formula & symmetry & system & functional & result \\
\hline
chromium(III) fluoride & No. 167 & (10$\bar{1}$4) surface, terminated by a half-occupied layer of CrF, with F beneath, from the bulk band edges & DFT-HSE06 & ionization potential (IP) 11.5 eV \\
Mg(Ta$_{x}$Bi$_{1-x}$)$_{2}$O$_{6}$ (x = 0.107) & No. 136 & random alloy & DFT-r2SCAN & mixing energy 6.5 meV atom⁻¹; symmetric Margules parameter W 0.306 eV per shared site; crystallographic density D$_{x}$ 7.81 g cm⁻³; excess volume over the linear Vegard interpolation between end members 0.1 % \\